1. amorphous-phase Si₂N₂O, reaction Si-O + HF → Si-F + H-O of one molecule with one Si-O bond, one bond selected for low E_TS, r = 1.62 Å, θ(Si–O–Si) = 94°, nearest neighbors of attacked Si: 2 O and 2 N, of leaving O: 2 Si: r2SCAN+rVV10 (remark: this method missed its lab check on reaction energies; a learned potential made the glass; other bonds change too; the molecule splits at another bond first; the attacked bond doesn't fully break) change in Gibbs free energy on reaction at 1 bar per gaseous species and 25 °C -0.41 eV, change in Gibbs free energy on reaction at 1 bar per gaseous species and 400 °C 0.17 eV, change in Gibbs free energy on reaction at 1 bar per gaseous species and 900 °C 0.91 eV
2. amorphous hydrogenated silicon carbide (a-SiC:H) containing 42 at.% hydrogen (Si₄₀C₄₄H₆₀ model), reaction Si-CH3 + HF → Si-F + CH4 of one molecule with one Si-CH3 bond, for one 1.85 Å bond chosen for a low-energy transition state, attacked Si bonded to 4 C, leaving C bonded to 3 H and 1 Si at 105°, 111° and 116° to that bond: r2SCAN+rVV10 (remark: this method missed its lab check on reaction energies; the glass is a bond-switching model) reaction Gibbs energy including by-product desorption to the gas phase at 25 °C and 1 bar of each gas -1.83 eV, reaction Gibbs energy including by-product desorption to the gas phase at 400 °C and 1 bar of each gas -1.83 eV, reaction Gibbs energy including by-product desorption to the gas phase at 900 °C and 1 bar of each gas -1.80 eV
3. amorphous hydrogenated silicon carbonitride (a-SiCN:H) containing 39 at.% hydrogen (Si₃₆N₂₂C₂₈H₅₄ model), reaction Si-C + H2 → Si-H + H-C of one molecule with one Si-C bond, at one 1.89 Å Si–C bond selected for a low-energy product, attacked Si coordinated by 1 H, 1 N and 2 C, leaving C by 1 H and 3 Si at 90°, 110° and 146° to that bond: r2SCAN+rVV10 (remark: this method missed its lab check on reaction energies; the glass is a bond-switching model) change in Gibbs free energy on reaction at 1 bar per gaseous species and 25 °C -0.58 eV, change in Gibbs free energy on reaction at 1 bar per gaseous species and 400 °C -0.09 eV, change in Gibbs free energy on reaction at 1 bar per gaseous species and 900 °C 0.57 eV
4. sp²-bonded amorphous BN, reaction B-N + HF → B-F + H-N of one molecule with one B-N bond, for one 1.48 Å B–N bond chosen for its low-energy transition state, attacked B coordinated by 3 N, leaving N by 3 B, B–N–B angles 102° and 143° to that bond: r2SCAN+rVV10 (remark: this method missed its lab check on reaction energies; the glass is a bond-switching model; other bonds change too) change in Gibbs free energy on reaction at 1 bar per gaseous species and 25 °C -2.26 eV, change in Gibbs free energy on reaction at 1 bar per gaseous species and 400 °C -1.71 eV, change in Gibbs free energy on reaction at 1 bar per gaseous species and 900 °C -0.98 eV
5. low-k organosilicate glass (SiCOH) with a 1:3 CH3:Si ratio (Si₃₀C₁₀O₅₅H₃₀ supercell), reaction Si-O + NH3 → Si-NH2 + H-O of one molecule with one Si-O bond, for one representative 1.6 Å Si–O bond, attacked Si coordinated by 4 O, leaving O by 2 Si, Si–O–Si angle 153°: r2SCAN+rVV10 (remark: this method missed its lab check on reaction energies; the glass is a bond-switching model) change in Gibbs free energy on reaction at 1 bar per gaseous species and 25 °C 1.56 eV, change in Gibbs free energy on reaction at 1 bar per gaseous species and 400 °C 2.21 eV, change in Gibbs free energy on reaction at 1 bar per gaseous species and 900 °C 3.02 eV
6. amorphous-phase Hf₂Si₂O₅N₂, reaction Hf-O + HF → Hf-F + H-O of one molecule with one Hf-O bond, at one 1.89 Å bond picked as typical, with the attacked Hf bonded to 3 O and 2 N, and the leaving O to 1 Si and 1 Hf at an angle of 157° to the bond: r2SCAN+rVV10 (remark: this method missed its lab check on reaction energies; a learned potential made the glass; the search is unsure in glasses with a metal; the attacked bond doesn't fully break) change in Gibbs free energy on reaction at 1 bar per gaseous species and 25 °C 0.15 eV, change in Gibbs free energy on reaction at 1 bar per gaseous species and 400 °C 0.71 eV, change in Gibbs free energy on reaction at 1 bar per gaseous species and 900 °C 1.42 eV
7. amorphous-phase SiO₂, reaction Si-O + H2 → Si-H + H-O of one molecule with one Si-O bond, for one representative 1.62 Å Si–O bond, attacked Si coordinated by 4 O, leaving O by 2 Si, Si–O–Si angle 139°: r2SCAN+rVV10 (remark: this method missed its lab check on reaction energies; a learned potential made the glass) change in Gibbs free energy on reaction at 1 bar per gaseous species and 25 °C 2.09 eV, change in Gibbs free energy on reaction at 1 bar per gaseous species and 400 °C 2.57 eV, change in Gibbs free energy on reaction at 1 bar per gaseous species and 900 °C 3.21 eV
8. amorphous Si₄₀O₄₀N₁₈C₁₀H₁₄ cell representing SiOCN with 11 at.% H, reaction Si-N + HCl → Si-Cl + H-N of one molecule with one Si-N bond, single representative site, d(Si–N) = 1.72 Å, attacked Si coordination: 2 O + 2 N, leaving N coordination: 3 Si, ∠Si–N–Si = 122° and 127° to the breaking bond: r2SCAN+rVV10 (remark: this method missed its lab check on reaction energies; the glass is a bond-switching model; the attacked bond doesn't fully break) change in Gibbs free energy on reaction at 1 bar per gaseous species and 25 °C 1.81 eV, change in Gibbs free energy on reaction at 1 bar per gaseous species and 400 °C 2.41 eV, change in Gibbs free energy on reaction at 1 bar per gaseous species and 900 °C 3.19 eV
9. amorphous Si₂₈B₂₄N₅₄C₈H₁₀ cell representing SiBCN with 8 at.% H, reaction B-C + HF → B-F + H-C of one molecule with one B-C bond, for cleavage of one typical 1.61 Å bond between the attacked B center with 2 N and 1 C ligands and a leaving C shared by 1 B and 3 Si at 102, 110 and 132 degrees to that bond: r2SCAN+rVV10 (remark: this method missed its lab check on reaction energies; the glass is a bond-switching model; this glass's gap and easiest reactions may be those of defects) change in Gibbs free energy on reaction at 1 bar per gaseous species and 25 °C -0.58 eV, change in Gibbs free energy on reaction at 1 bar per gaseous species and 400 °C -0.01 eV, change in Gibbs free energy on reaction at 1 bar per gaseous species and 900 °C 0.73 eV
10. Si₂₈B₆P₄O₇₅ model of BPSG with three B and two P for every 14 Si, reaction P=O + HF → P(F)-OH of one molecule with one P=O bond, at one 1.45 Å bond picked as typical, with the attacked P bonded to O at 1.45, O at 1.57, O at 1.57 and O at 1.58 Å, and the double bond's O to P at 1.45 Å, the 2nd of 2 such: r2SCAN+rVV10 (remark: this method missed its lab check on reaction energies; the glass is a bond-switching model) change in Gibbs free energy on reaction at 1 bar per gaseous species and 25 °C 0.18 eV, change in Gibbs free energy on reaction at 1 bar per gaseous species and 400 °C 0.78 eV, change in Gibbs free energy on reaction at 1 bar per gaseous species and 900 °C 1.54 eV